## HCOOH adsorbed on Mo(110)-(2×1)-O with 0.5 ML O in threefold hollows, molecular adsorption, coverage 0.89 nm⁻²
r2SCAN+rVV10 results
remark: at best metastable, as a reacted form is lower in r2SCAN+rVV10
net Bader charge on the adsorbate: 0.00 e
work function change on adsorption: -0.67 eV

## C54 TiSi2 in Fddd, Ru on Ti's site
DFT (PBEsol) results
remark: not checked against measurements
lowest principal value of the elastic dipole (positive if it expands the crystal): -6.1 eV
middle principal value of the elastic dipole (positive if it expands the crystal): -5.0 eV
highest principal value of the elastic dipole (positive if it expands the crystal): -4.6 eV

## HfO2 in Pca21, Ta on Hf's site, net spin 1 μB at charge -4 and 0 μB at charge -5
DD-r2SCAN results
remark: an unsure charge correction
mass-weighted displacement ΔQ between the charge states (-4/-5): 2.58 amu^½ Å
largest displacement of an atom between the charge states (-4/-5): 0.13 Å

## metal–insulator–metal stack of a-HfO2 between TiN(001) electrodes, with 5.2 more O atoms per nm², interface-1
DFT (PBEsol) results
remark: one small model of the interface; the same calculation in HSE06 failed its lab check
electron barrier from the Fermi level to the oxide's CBM: 2.09 eV